formula & symmetry & system & expt. & functional & remark & result \\
\hline
fluorite-type cobalt disilicide & Fm$\bar{3}$m & - & - & CHGNet 0.3.0 (machine-learned potential) & - & softest optical mode frequency at q = 0 (negative if unstable) 56.60 cm^-1 \\
zinc-blende boron phosphide & - & biaxially strained by +0.75% in the (001) plane & - & DFT (PBEsol) & - & softest optical mode frequency at q = 0 (negative if unstable) 817.0 cm^-1 \\
ordered Mg$_{0.5}$Cd$_{0.5}$Sc$_{2}$Al & R$\bar{3}$m & - & - & DFT-LDA & - & softest optical mode frequency at q = 0 (negative if unstable) 89.43 cm^-1 \\
MoS2 & - & sheet & - & DFT-LDA & - & softest optical mode frequency at q = 0 (negative if unstable) 289.3 cm^-1 \\
Sc3In2N5 & R-3m & - & - & PET-OMAD-S (machine-learned potential) & - & softest optical mode frequency at q = 0 (negative if unstable) 85.50 cm^-1 \\
Al3InP4 & P-43m & -1% uniaxial strain along [001] & - & GFN1-xTB (tight binding) & - & softest optical mode frequency at q = 0 (negative if unstable) 78.07 cm^-1 \\
Pt$_{4}$LaGd & F$\bar{4}$3m & - & - & PET-OMat-S (machine-learned potential) & - & softest optical mode frequency at q = 0 (negative if unstable) 42.28 cm^-1 \\
SmMn2Si2 & I4/mmm & -3% biaxial strain in the (001) plane, other dimensions held & - & DFT (PBEsol) & - & softest optical mode frequency at q = 0 (negative if unstable) 167.5 cm^-1 \\
ordered AlP$_{0.25}$As$_{0.5}$Sb$_{0.25}$ & Cm & - & - & PET-MAD-S 1.6+D3(BJ) (machine-learned potential) & - & softest optical mode frequency at q = 0 (negative if unstable) 64.25 cm^-1 \\
CuAu-ordered In$_{0.5}$Ga$_{0.5}$P & - & - & - & PW91 & - & softest optical mode frequency at q = 0 (negative if unstable) 80.64 cm^-1 \\
SiSn & R-3m & +2% biaxial strain in the (11-20) plane & - & DFT (PBE) & - & softest optical mode frequency at q = 0 (negative if unstable) 54.89 cm^-1 \\
indium(III) nitride & - & - & - & RPBE & - & softest optical mode frequency at q = 0 (negative if unstable) 84.21 cm^-1 \\
wurtzite indium(III) phosphide & - & -0.8% axial strain in the [1$\bar{1}$00] direction & - & DFT (PBEsol) & - & softest optical mode frequency at q = 0 (negative if unstable) 50.88 cm^-1 \\
ordered In$_{0.5}$Ga$_{0.5}$P$_{0.5}$As$_{0.5}$ & R3m & +1.5% axial strain in the [0001] direction & - & r2SCAN meta-GGA & - & softest optical mode frequency at q = 0 (negative if unstable) 65.89 cm^-1 \\
Ga$_{2}$Nb & P6/mmm & - & - & optB86b-vdW & - & softest optical mode frequency at q = 0 (negative if unstable) 76.67 cm^-1 \\
LuAP & R32 & - & - & r2SCAN meta-GGA & - & softest optical mode frequency at q = 0 (negative if unstable) 141.4 cm^-1 \\
ordered Ga$_{0.125}$Al$_{0.875}$P & Pm & +2% uniaxial deformation along [010], cell otherwise fixed & - & r2SCAN meta-GGA & - & softest optical mode frequency at q = 0 (negative if unstable) 102.3 cm^-1; direction-averaged optical dielectric constant 7.638; directionally averaged long-wavelength refractive index 2.764 \\
ordered CdS$_{0.75}$Se$_{0.25}$ & Pmm2 & (001) biaxial strain, ε$_{∥}$ = +1.6%, ε$_{⊥}$ = 0 & - & DFT (PBE) & - & softest optical mode frequency at q = 0 (negative if unstable) 44.44 cm^-1 \\
AlB2-type VB2 & P6/mmm & -1% biaxial strain in the (0001) plane & - & MACE-MPA-0 (machine-learned potential) & - & softest optical mode frequency at q = 0 (negative if unstable) 446.3 cm^-1 \\
ordered SnCd$_{0.5}$Zn$_{0.5}$O$_{2}$ & P4/mmm & - & - & SevenNet-l3i5 (machine-learned potential) & - & softest optical mode frequency at q = 0 (negative if unstable) -311.1 cm^-1 \\
CrNbCN & R3m & - & - & PET-OMat-S (machine-learned potential) & - & softest optical mode frequency at q = 0 (negative if unstable) 165.2 cm^-1 \\
Bi$_{4}$Sb & I4/mmm & - & - & PET-OMAD-S (machine-learned potential) & - & softest optical mode frequency at q = 0 (negative if unstable) 35.44 cm^-1 \\
tetragonal magnesium fluoride & - & -4.5% uniaxial deformation along [100], cell otherwise fixed & - & SevenNet-0 (machine-learned potential) & - & softest optical mode frequency at q = 0 (negative if unstable) 79.71 cm^-1 \\
ordered In$_{0.75}$Ga$_{0.25}$Te$_{0.5}$Se$_{0.5}$ & P3m1 & -4.5% uniaxial deformation along [1$\bar{1}$00], cell otherwise fixed & - & PBE+D3(BJ) & - & softest optical mode frequency at q = 0 (negative if unstable) 18.06 cm^-1 \\
InGa2NSb2 & I-4m2 & - & - & PET-MAD-S 1.6 (machine-learned potential) & - & softest optical mode frequency at q = 0 (negative if unstable) 15.55 cm^-1 \\
alpha-Zr & P63/mmc & -0.5% uniaxial strain along [0001] & - & DFT (PBE) & - & softest optical mode frequency at q = 0 (negative if unstable) 77.12 cm^-1 \\
MoNb & Cmmm & - & - & MACE-MPA-0 (machine-learned potential) & - & softest optical mode frequency at q = 0 (negative if unstable) 175.3 cm^-1 \\
Al$_{2}$Hf$_{3}$Ba$_{3}$P$_{2}$ & P$\bar{4}$m2 & - & - & SevenNet-l3i5 (machine-learned potential) & doubtful: it relaxed to a cell whose proportions differ from the given one's by over 8% & softest optical mode frequency at q = 0 (negative if unstable) -72.04 cm^-1 \\
Al3Sb & I4/mmm & - & - & DFT (PBEsol) & doubtful: differences from other cells or methods may come from unequal k-meshes, smearings or other settings & softest optical mode frequency at q = 0 (negative if unstable) -25.75 cm^-1 \\
CdGaInO$_{4}$ & R3m & lattice fixed to that of InGaZnO$_{4}$ & - & DFT (PBE) & - & softest optical mode frequency at q = 0 (negative if unstable) 52.46 cm^-1 \\
magnesium selenide & P6$_{3}$mc & - & MgSe (phase not stated): refractive index = 2.44 (at 589 nm); MgSe (rock-salt, Fm-3m): electronic permittivity = 5.95 & DFT (PBE) & - & softest optical mode frequency at q = 0 (negative if unstable) 31.03 cm^-1; direction-averaged optical dielectric constant 4.644; directionally averaged long-wavelength refractive index 2.155; birefringence (n$_{e}$ − n$_{o}$) 0.009 \\
VTiO$_{4}$ & I4$_{1}$md & - & - & SevenNet-0 (machine-learned potential) & - & softest optical mode frequency at q = 0 (negative if unstable) -79.83 cm^-1 \\